Task: estimate the DFT-LDA result for marcasite FeTe2 (Pnnm) (remark: doubtful: it includes the strain energy of another functional's geometry).
Answer: heat of formation -0.30 eV/atom
Measurements on FeTe2 (Pnnm) find a formation enthalpy of -17.2 kcal/mol (298 K).

Task: estimate the HSE result for the (10-10) wurtzite MgO surface (11.4 Å thick layer).
Answer: computed lowest direct bandgap 4.490 eV
In experiments on bulk MgO (Fm-3m), the band gap is 7.83 eV.

Q: What does GGA-PBEsol give for the (101) surface of Bi2O2Se (I4/mmm) (11.1 Å film)?
A: The VBM depth below vacuum is 4.60 eV.
Measurements on Bi2O2Se (I4/mmm) find an ionisation energy of 5.1 eV (n-type, valence band level).

Q: What does GGA-PBEsol give for SrHfNb2O8 (Cm)?
A: The heat of formation is -3.03 eV/atom.

Q: What does DFT-LDA give for Ni (Fm-3m)?
A: The unit cell dimension a is 3.423 Å, the density is 9.723 g/cm³, the average nearest-neighbor distance is 2.420 Å and the shortest interatomic distance is 2.420 Å.
In the lab, Ni (Fm-3m) shows a = 3.52 Å and a density of 8.9 g/cm³ (fibre).

Task: estimate the GGA-PBE result for an atomically thin sheet of ZrSSe.
Answer: electron affinity χ 5.19 eV

Q: What does GGA-PBEsol give for a (010) slab of cesium gold copper oxide Cs2AuCuO2 (C2/m) (8.7 Å thick layer)?
A: The VBM depth below vacuum is 2.54 eV.

Task: estimate the DFT-LDA result for N substituting for O (site 3 of 3) in Mg4ZnO5 (R-3m) (1 in 20).
Answer: net spin magnetic moment per cell 1 μ_B and maximum local spin moment 0.595 μ_B

Task: estimate the r2SCAN+D3(BJ)-ATM result for K2O6BrCl (R3m).
Answer: low-frequency dielectric constant 5.8

Task: estimate the DFT-LDA result for an atomically thin sheet of zinc tin sulfide ZnSnS2 (R3m) (number of layers: 1) (remark: doubtful).
Answer: VBM depth below vacuum 6.04 eV

Task: estimate the GGA-PBEsol result for the (0001) ilmenite-type MgGeO3 surface (18.6 Å thick layer).
Answer: VBM depth below vacuum 5.84 eV

Q: What does PBE+D3(BJ) give for a neutral O monovacancy (V_O) (next to 6 Sr) in strontium calcium oxide Sr2CaO3 (P-3m1) (-2.4% biaxial strain in the (0001) plane (cubic {111}), 24-atom supercell, referenced to the pure elements) (remark: doubtful: it includes the strain energy of another functional's geometry)?
A: The formation enthalpy is 6.76 eV.

Q: What does GGA-PBEsol give for an atomically thin sheet of Pb3I5Cl (remark: doubtful: the cell and its end members may not have kept one structure)?
A: The E_mix (reference: PbI2 and PbCl2 sheets of the same type) is 2.828 meV per atom.

Task: estimate the PBE+D3(BJ) result for a (110) slab of stishovite (SiO2) (P4_2/mnm) (9.0 Å thick layer).
Answer: VBM depth below vacuum 7.74 eV
In experiments on SiO2 (amorphous), the ionisation energy is 9.4 eV.

Q: What does GGA-PBEsol give for A15 Mo3Ga?
A: The unit cell dimension a is 4.914 Å.
In the lab, Mo3Ga (Pm-3n) shows a = 4.945 Å (A15).

Q: What does GGA-PBE give for a (001) surface slab of intermetallic NiAl2 (film thickness ca. 12 Å, Miller indices {001} referred to the underlying tetragonal lattice)?
A: The unit cell dimension a is 3.165 Å, the length of lattice vector b is 3.216 Å, the average nearest-neighbor distance is 2.563 Å and the thickness excluding van der Waals radii is 10.74 Å.

Q: What does GGA-PBE give for the (110) cubic BAs surface (F-43m) (10.1 Å thick layer) (remark: doubtful: it includes the strain energy of another functional's geometry)?
A: The surface energy σ is 1.49 J m⁻².

Q: What does DFT-LDA give for HfTiGe2O8 (P-1) (remark: doubtful: it includes the strain energy of another functional's geometry)?
A: The heat of formation is -2.76 eV/atom.

Task: estimate the MACE-MPA-0 (machine-learned potential) result for a neutral Zn monovacancy (V_Zn) in magnesium zinc oxide Mg3ZnO4 (Cmmm) (32-atom simulation cell, with respect to the elemental phases).
Answer: formation enthalpy 3.64 eV

Q: What does GGA-PBE give for the (001) perovskite LaScO3 surface (8.5 Å thick layer)?
A: The electron affinity χ is 1.88 eV.

Task: estimate the HSE result for an atomically thin sheet of SnSb2Se2Te2 (R3m) (number of layers: 1) (remark: doubtful).
Answer: electron affinity χ 4.64 eV

Task: estimate the PBE+D3(BJ) result for Hf3ZrSe5Te3 (Pm).
Answer: unit cell dimension a 6.543 Å, length of lattice vector b 3.780 Å and length of lattice vector c 12.64 Å

Task: estimate the r2SCAN+rVV10 result for an atomically thin sheet of hafnium zirconium sulfide Hf4ZrS10 (C2/m) (number of layers: 1).
Answer: VBM depth below vacuum 6.69 eV

Task: estimate the GGA-PBE result for intermetallic Ni2Cu2Al3 (C2/m).
Answer: DOS within ~0.2 eV of EF 0.395 states/eV per atom